At the PET-OMat-S+D3(BJ) (machine-learned potential) level, Ag$_4$Al$_3$GaSe$_4$Te$_4$ [#5] shows a G$_{Hill}$ of 13.44 GPa, a VRH Young's modulus of 37.01 GPa, a highest zone-center phonon frequency of the computed cell of 354.5 cm-1 and an alloy formation enthalpy from the I212121 parent compounds AgAlSeTe and AgGaSeTe of 0.159 meV atom⁻¹. According to EAM (force field), TaW$_6$(001) [#12] (21.0 Å slab) has a specific surface energy of 3.02 J m-2. According to PET-OMat-S (machine-learned potential), neutral interstitial Sb in GaAl$_5$Sb$_6$ [#156] (pure-element reservoirs, 36-atom supercell) has a formation energy of 2.92 eV. At the optB86b-vdW level, Si on a lattice site (site 1 of 2) in R8 Ge (on 1 of 32 sublattice sites) (remark: doubtful: it includes the strain energy of another functional's geometry) shows a ΔE$_{sub}$ of 0.25 eV. At the GGA-PBE level, NbMoCN [#156] shows a lowest zone-center optical phonon frequency (negative if imaginary) of 193.7 cm-1. According to GGA-PBEsol, CsK3Se2S4 [Cm] has a V/N of 28.2 Å3/atom. At the GGA-PBEsol level, Ru$_2$N [#166] shows a V/N of 10.8 Å3/atom. According to LDA, a sheet of Bi2Sb2S3Te3 [Cm] (2 layers) has a calculated band-gap energy of 0.41 eV. At the GGA-PBEsol level, the (010) surface of In3PAsSb [Cm] (8.7 Å film) shows a valence band maximum below the vacuum level of 4.90 eV. At the vdW-DF level, B substituting for C (next to 4 Nb and 2 Ta) in TaNbC$_2$ [#123] (on 1 of 16 sublattice sites) shows a N(E) within ~0.4 eV of E$_F$ of 0.347 states/eV per atom. According to AM05, NbVB$_4$ [#71] (remark: doubtful: it includes the strain energy of another functional's geometry) has a formation energy per atom of -0.78 eV atom⁻¹. At the r²SCAN level, Si substituting for As in Al$_6$AsP$_2$Sb$_3$ [#8] (on 1 of 4 sublattice sites) (remark: doubtful: it includes the strain energy of another functional's geometry) shows a ΔE$_{sub}$ of 1.71 eV. At the GGA-PBE level, VNbO$_4$(010) [#14] (9.4 Å slab) shows a work function φ of 5.24 eV. At the SCAN level, WO$_3$ [#63] shows a calculated largest spacing between adjacent energy levels near the Fermi level of 1.582 eV and a calculated gap between the highest occupied and lowest unoccupied levels of 1.582 eV. Measurements on WO3 (phase not stated) find a band gap of 2.8 eV (orthorhombic). At the GGA-PBEsol level, the (001) surface of reidite (ZrSiO4) [I41/a] (5.2 Å film) shows a calculated direct band gap of 4.197 eV. At the optB88-vdW level, the (010) surface of Ni2AlAs [Pmc21] (11.4 Å film) (remark: doubtful: it includes the strain energy of another functional's geometry) shows a specific surface energy of 1.17 J m-2. According to PET-OMat-S+D3(BJ) (machine-learned potential), Hf$_4$CP$_4$ [#139] (remark: without LO-TO splitting) has a highest optical phonon frequency at Γ of 411 cm-1. At the PW91 level, CoAgCu(110) [#107] (7.4 Å slab) (remark: doubtful: it includes the strain energy of another functional's geometry) shows a specific surface energy of 1.39 J m-2. According to GGA-PBEsol, Zn substituting for In (site 3 of 4) in In$_4$GaAl$_2$P$_7$ [#160] (25% Zn-doped) has a lattice parameter a of 3.981 Å, a unit cell dimension c of 68.13 Å, an average distance from the impurity site to the 4 nearest atoms of 2.380 Å and a ΔV$_{atom}$/V$_{atom}$ of -3.789 %. According to LDA, a (10$\bar{1}$0)-oriented surface of transjordanite (Ni$_2$P) (5.0 Å slab) has a N(E) within ~0.2 eV of E$_F$ of 0.567 states/eV per atom. According to HSE06@PBE, the (100) surface of SnSiO4 [P-421m] (9.1 Å film) has a calculated band-gap energy of 3.59 eV. According to LDA, a neutral missing Sc atom in MgScGaO$_4$ [#160] (28-atom supercell) has a total spin moment per cell of 3 Bohr magnetons and a largest atomic spin magnetic moment of 0.600 Bohr magnetons. At the PBE0@PBE level, a (110) film of InAs (about 11 Å thick) shows a calculated band-gap energy of 1.77 eV. According to GGA-PBE, PbZr$_3$O$_8$ [#65] has a calculated band-gap energy of 1.35 eV.